Computed values

## Zr4NiP(001) surface in P4/mcc, top layer a half layer of NiP, then 4 Zr
r²SCAN results
vacuum work function: 4.0 eV

## TbPt4In(110) surface in F-43m, top layer a half layer of Pt, then TbPt2In
r²SCAN results
vacuum work function: 4.2 eV

## L12 Pd3Sn(110) surface in Pm-3m, top layer a half layer of PdSn, then 2 Pd
r²SCAN results
vacuum work function: 4.6 eV

## La2NiPd3Ga2(0001) surface in P3m1, top layer La, then Ni
r²SCAN results
vacuum work function: 2.8 eV

## SrCaCu2As2(0001) surface in P-3m1, top layer a half layer of Sr, then CuAs
r²SCAN results
remark: The ionisation energy lies outside the usual range, so it may be wrong
vacuum work function: 2.1 eV

## DyRh3B2(0001) surface in P6/mmm, top layer a half layer of Rh, then DyB2
r²SCAN results
vacuum work function: 4.1 eV

## ZrRh3B(100) surface in Pm-3m, top layer ZrRh, then Rh2B
r²SCAN results
vacuum work function: 4.3 eV

## La3InB(100) surface in Pm-3m, top layer LaIn, then La2B
r²SCAN results
vacuum work function: 2.8 eV

## Cu2NiMn3O8(01-12) surface in R-3m, top layer 2 O, then NiMn
r²SCAN results
vacuum work function: 5.3 eV

## Fe3GaGe2(0001) surface in P6/mmm, top layer 2 Ge, then Fe3Ga
r²SCAN results
vacuum work function: 5.0 eV

## Ag2CuAsSe4 in I-4, (110) surface, ending in half a plane of Se over Se and AgCu
r2SCAN+rVV10 results
vacuum work function: 5.4 eV

## epsilon-Ag3Sn(010) surface, top layer 2 Ag, then AgSn
r²SCAN results
vacuum work function: 4.2 eV